Calculated properties

Within PBEsol+DMFT, MnTlAgTe2 (F222) (1.5 GPa) is found to have a long-time d-shell moment in the paramagnet (maximum over sites) of 4.765 μB and a largest unscreened (instantaneous) d-shell local moment of 4.791 μB.

Sc4SeSTe4 (Pm) was studied in rev-vdW-DF2, where its directionally averaged hole effective mass (harmonic mean) equals 0.243 m_e.

C9H6AuClN3PS3 (P-1) was studied in LDA (remark: doubtful: the result may owe much to the strain of another method's geometry), where its directionally averaged hole effective mass (harmonic mean) equals 3.744 m_e.

Within r²SCAN, MgCd3S2Te2 (Pmm2) (remark: without LO-TO splitting) is found to have a highest Γ-point phonon frequency of 315 cm-1.

Pd2V (Immm) ((010)-plane biaxial strain: +1%) was studied in HSE06, where its calculated band gap equals 0.00 eV.

Within r²SCAN, Cu2Rh7Sr3 (R-3m) (2.5 GPa) is found to have an average volume per atom of 17.4 Å3/atom.

Au2HPSe4 (P1) was studied in MS-PBEl (remark: doubtful), where its me* equals 0.84 m_e.

Within PET-MAD-S 1.6 (machine-learned potential), GaBPAs (R3m) (under biaxial strain of +2.4% in the (0001) plane, other dimensions fixed) is found to have a minimum optical phonon frequency ω_min at the Γ point (imaginary modes negative) of 106.4 cm-1.

Within SevenNet-0 (machine-learned potential), Fe6MnGe (P-6m2) (uniaxial strain ε = +3.6% along [11-20]) is found to have an energy difference ΔE with respect to the unstrained lattice of -12.61 meV per atom and a uniaxial stress (tension positive) of 0.890 GPa.

VZrHfSe6 (R3) was studied in r2SCAN+D3(BJ), where its volumetric mass density equals 6.253 g/cm^3, its ⟨dNN⟩ equals 2.576 Å, its lattice parameter a equals 6.331 Å, its length of lattice vector c equals 18.23 Å and its ⟨d⟩ from the V site to its 6 NNs equals 2.553 Å.

Te2O2SeS (Pm) ((001)-plane biaxial strain: -1%) was studied in CAM-B3LYP, where its optical absorption threshold at 10 per micron equals 5.598 eV, its 589 nm reflectivity equals 18.97 %, its refractive index at 589 nm equals 2.543, its imaginary part of the refractive index at 589 nm equals 0.000, its refractive index at 193 nm equals 4.231 and its imaginary part of the refractive index at 193 nm equals 1.679.

Within r²SCAN, NbGaPb2O6 (Fm-3m) is found to have a directionally averaged hole effective mass (harmonic mean) of 0.486 m_e.

Within SCAN, Rh2V5Ta (P-4m2) ((001)-plane biaxial strain: +2%) is found to have an energy difference ΔE with respect to the unstrained lattice of 18.61 meV per atom and a mean in-plane stress σ∥ (positive = tensile) of 11.17 GPa.

Au2Se (Pn-3m) was studied in HSE06, where its calculated band gap equals 2.74 eV.

CuNi2Te6 (C2/m) was studied in rVV10, where its density of states within about 0.2 eV of the Fermi energy equals 0.630 states/eV per atom, its GH equals 20.22 GPa, its Young's modulus (Voigt–Reuss–Hill average) equals 53.97 GPa, its ν_VRH equals 0.335, its vL (polycrystal) equals 3.362 km/s and its polycrystalline shear wave velocity equals 1.676 km/s.

CoCdF5 (Immm) (+1.2% shear deformation between [010] and [001]) was studied in HSE06, where its largest on-site spin moment equals 3.338 μB, its energy difference ΔE with respect to the unstrained lattice equals 0.056 meV per atom and its tangential stress equals 0.041 GPa.

Within vdW-DF-cx, ZnSn2CaO4 (Imm2) (remark: doubtful: it relaxed to a cell whose proportions differ from the given one's by over 8%) is found to have an average volume per atom of 16.4 Å3/atom.

Within OFR2, Ca2LuWO6 (C2/m) is found to have a density of states within about 0.2 eV of the Fermi energy of 0.444 states/eV per atom.

Within r2SCAN+D3(BJ), ReSTe (P6_3mc) is found to have a B0 of 49 GPa.

Nb2Ta6Ti (P-3m1) was studied in PET-OMat-S (machine-learned potential), where its minimum optical phonon frequency ω_min at the Γ point (imaginary modes negative) equals 53.92 cm-1.

Within TASK, VWO4 (I4_1md) ([100] axis strained by +3%, remaining dimensions unchanged) is found to have a density of states within about 0.4 eV of the Fermi energy of 0.364 states/eV per atom.

Mo2Ni (I4/mcm) (-1.6% biaxial strain in the (001) plane) was studied in PET-OMAD-S (machine-learned potential), where its average volume per atom equals 13.6 Å3/atom.

WNb2S3Se3 (P3m1) was studied in LDA, where its density of states within about 0.2 eV of the Fermi energy equals 0.556 states/eV per atom.

Within PBEsol, TiSe (titanium(II) selenide) (P6_3/mmc) is found to have a calculated band gap of 0.00 eV.